Computed values

When FePt2Ni9 (space group Cmmm, orthorhombic) is calculated with PBE, the volume is 11.9 Å³/atom. We ran PBE on W2Ni3Si (space group P63/mmc, hexagonal) ([0001] axis strained uniaxially by -1.5%) and found that its lattice constant a is 4.771 Å, its lattice constant c is 7.432 Å, its density is 12.96 g/cm³, its mean distance to the nearest neighbour is 2.450 Å, its shortest distance from Si to its first shell of neighbours is 2.326 Å and its longest distance from Si to its first shell of neighbours is 2.326 Å. When ordered SnS0.5Se0.5 (space group P3m1, trigonal) (at the lattice parameters of Pb2SSe) is calculated with WC, the density of states within about 0.2 eV of the Fermi level is 0.094 states/eV per atom. We ran rev-vdW-DF2 on NbWS2Se2 (space group P3m1, trigonal) and found that its formation energy is -0.89 eV/atom. When Zr2CoRuNi2Si4 (space group C222) is calculated with r2SCAN, the magnetic moment is 0.10 μB/atom. When Cu2CdSnO4 (space group I4mm, tetragonal) is calculated with optB88-vdW, the density of states within about 0.2 eV of the Fermi level is 0.394 states/eV per atom. We ran PET-MAD-S 1.6+D3(BJ) (machine-learned potential) on Hg3AsSe4I (space group P63mc, hexagonal) and found that its volume is 29.0 Å³/atom. When PdAuSn8 (space group C222, orthorhombic) is calculated with PBE (remark: doubtful), the density of states at the Fermi level is 0.445 states/eV per atom.